We ran DFT-LDA on MgHf2Sn [P4/mmm, No. 123] and found that its formation energy per atom is -0.23 eV atom⁻¹. When SrSbH [R3m, No. 160] is calculated with PET-OMat-S (machine-learned potential), the formation energy per atom is -0.54 eV atom⁻¹.